DFT results

LaNiSn in Pnma, neutral La vacancy, La-rich by DFT (r2SCAN) => formation energy E_f 2.91 eV
(201)-oriented alpha-La₂S₃ surface, outermost layer a half-occupied layer of S, subsurface S (out of LaS), a half-occupied layer of La, La (out of LaS), a half-occupied layer of S and S, from the bulk band edges by hybrid DFT (HSE06) => ionization energy 5.55 eV
LiCa₇Ge₃H₃ in Pnma, no. 62, sodium-for-calcium substitution (NaCa), site 8d at 0.09 0.11 0.94, in the growth that favours it most by r²SCAN with HSE06 band edges => formation energy for EF in the middle of the band gap 0.24 eV
monoclinic Ga₂O₃, pair made of a lithium interstitial defect and an indium-for-gallium substitution (Liᵢ–In_Ga) by hybrid DFT (HSE06) => total magnetic moment in charge state +1 0 μ_B